{"formula": "Nb(110)/w-GaN(0001)/Nb(110) capacitor in short circuit", "case": "8 cation planes thick, bcc Nb strained to fit the film, single domain, at the interface that the polarization points toward", "xc": "r2SCAN+rVV10", "remark": "not checked against measurements; an electrode reconstructed; an interface reacted; the film reconstructed here", "electrode Bader charge (half nearest the interface) [e/nm²]": 13.63, "mean Bader charge q_Bader of the film's outermost N [e]": -1.59}